Simulation summary

Compound & Symmetry & Case & Functional & Remark & Result \\
\hline
Sr2SiO4 & Fddd & (001) surface, 16.1 Å film & DFT-HSE06 & - & surface energy 0.73 J/m2 \\
ZnBi$_2$O$_6$ & No. 162 & (11$\bar{2}$0) facet, 10.9 Å slab & DFT-r2SCAN & - & ionization energy 8.04 eV \\
IrAl3 & Pnma & (110) surface, 7.8 Å film & sX-LDA & - & calculated band gap 0.00 eV \\
TiTaZnC & No. 160 & (11$\bar{2}$0) facet, 9.2 Å slab & DFT-PBEsol & - & density of states within about 0.2 eV of the Fermi level 0.623 states/eV per atom \\
Mg2La3In4 & C2/m & (110) surface, 9.0 Å film & DFT-r2SCAN & - & calculated band gap 0.00 eV \\
MnFe2Al3 & - & (101) film, about 8 Å thick ({310} on the underlying cubic axes), with Ga for the outermost Al & DFT-r2SCAN & doubtful: the cell isn't fully relaxed & net magnetic moment 0.98 μB/atom \\
Al$_3$GaSe$_3$S$_2$ & No. 8 & - & MACE-MPA-0 (machine-learned potential) & - & shear modulus (Hill average) 27.36 GPa; Young's modulus (Hill average) 68.43 GPa; highest zone-centre vibration of the computed cell 352.5 cm⁻¹; Poisson's ratio (Hill average) 0.250; longitudinal speed of sound in a polycrystal 4.558 km/s; transverse speed of sound in a polycrystal 2.630 km/s \\
TiHf$_5$C$_5$N & No. 10 & - & DFT-PBEsol & - & density of states within about 0.4 eV of the Fermi level 0.170 states/eV per atom \\
CsSc2F7 & Cmmm & neutral F interstitial, 30-atom cell, from the pure elements & WC & doubtful: it includes the strain energy of another functional's geometry & formation energy 0.24 eV \\
RuPtNiAl$_3$ & No. 99 & Zn substitutional on Pt (Zn$_{Pt}$), 1 in every 4 substituted & r2SCAN+SOC & - & density of states within about 0.4 eV of the Fermi level 0.319 states/eV per atom \\
Fr$_2$RbLuF$_6$ & No. 225 & (110) facet, 13.6 Å slab & DFT-r2SCAN & - & surface energy 0.27 J/m2 \\
HfCrAl$_6$ & No. 123 & neutral Cr-on-Hf antisite (Cr$_{Hf}$), supercell size: 32 atoms, reference: pure elements & DFT-PBEsol & doubtful & formation energy 1.46 eV \\
TaNbW$_{14}$ & No. 65 & - & optB88-vdW & - & density of states within about 0.4 eV of the Fermi level 0.435 states/eV per atom \\
K$_2$ZnPo$_2$ & No. 72 & neutral K vacancy (V$_{K}$), supercell size: 30 atoms & DFT-HSE06 & - & calculated widest gap near the Fermi level 1.946 eV; calculated gap between filled and empty levels 0.000 eV \\
Cd$_2$Zn$_2$SeTe$_3$ & No. 5 & S substitutional on Te (S$_{Te}$) (site 1 of 2), 1 in every 12 substituted & PET-OMat-S (machine-learned potential) & - & substitution energy -0.26 eV \\
Sr$_2$Ni$_4$SnSb$_3$ & No. 115 & neutral Sb vacancy (V$_{Sb}$) (4-fold site), supercell size: 30 atoms, reference: pure elements & DFT-HSE06 & doubtful: it includes the strain energy of another functional's geometry & formation energy 2.25 eV \\